Calculated properties

Compound & Symmetry & System & Method & Remark & Result \\
\hline
barium oxide BaO3 & Aea2, No. 41 & - & r²SCAN & - & elastic stiffness constant C11 69.3 GPa; elastic stiffness constant C12 60.9 GPa; elastic stiffness constant C13 25.9 GPa; elastic stiffness constant C22 112 GPa; elastic stiffness constant C23 45.0 GPa; elastic stiffness constant C33 77.1 GPa \\
Li2NO2P & Cmc2_1, No. 36 & - & r²SCAN & - & na 1.635; index of refraction for b-polarized light 1.678; refractive index for light polarized along the c axis 1.754 \\
O4PRh & Imma, No. 74 & positive charge carriers (holes) & r2SCAN + SOC & The undoped crystal's own electrons and holes change the coefficient by 10 μV/K or more up to 10¹⁸ per cm³ at 900 K, and the second set's often at heavier doping and lower temperature too. Those values hang on the gap, and on giving electrons and holes the same relaxation time. r2SCAN usually makes a gap too narrow. HSE06 gives these bands a gap of 3.14 eV & Seebeck coefficient at 900 K and a carrier concentration of 1e+18 cm⁻³ 725 uV/K; Seebeck coefficient at 900 K and a carrier concentration of 1e+19 cm⁻³ 589 uV/K; Seebeck coefficient at 900 K and a carrier concentration of 1e+20 cm⁻³ 392 uV/K; Seebeck coefficient at 900 K and a carrier concentration of 1e+21 cm⁻³ 197 uV/K \\
La2O5Se2Zr2 & I4/mmm, No. 139 & - & r²SCAN & - & La RMS displacement per axis at 0 K 0.034 Å; Zr RMS displacement per axis at 0 K 0.033 Å; O RMS displacement per axis at 0 K 0.060 Å; Se RMS displacement per axis at 0 K 0.040 Å \\
AsGeTe & Pnna, No. 52 & calculated at 300 K & r2SCAN+rVV10 & - & phonon thermal conductivity along the a axis 3.3 W/(m K); lattice thermal conductivity κl in the b direction 3.0 W/(m K); c-axis lattice thermal conductivity 0.57 W/(m K) \\
NaC2O3N2H3 & P2_1/m, No. 11 & - & r²SCAN & - & phonon cutoff frequency 3260 cm-1; highest Γ-point LO phonon wavenumber 3260 cm-1; centroid of the phonon DOS 898 cm-1; θD (from mean phonon frequency) 1722 K; largest gap in the vibrational density of states (VDOS) 1487 cm-1; E_ZPE 167.0 meV/atom \\
BeSeO3·H2O & P2_12_12_1, No. 19 & - & r²SCAN & - & axial strain εa (%) at a volume strain of 1% 0.70; per cent change in b-axis length for a unit-cell volume change of 1 per cent 0.26; percent change in lattice parameter c per 1% change in volume 0.04 \\
strontium palladium oxide Sr2Pd3O8 & R-3m, No. 166 & - & r2SCAN + SOC & The undoped crystal's own electrons and holes change the coefficient by 10 μV/K or more up to 10¹⁸ per cm³ at 600 K and up to 10¹⁹ at 900 K, and the second set's often at heavier doping and lower temperature too. Those values, of which some even have their sign reversed, hang on the gap, and on giving electrons and holes the same relaxation time. r2SCAN usually makes a gap too narrow. HSE06 gives these bands a gap of 2.35 eV & electrical conductivity per relaxation time σ/τ of the undoped material at 600 K 0.0049 ×10¹⁸ per Ω m s; electrical conductivity per relaxation time σ/τ of the undoped material at 900 K 0.10 ×10¹⁸ per Ω m s \\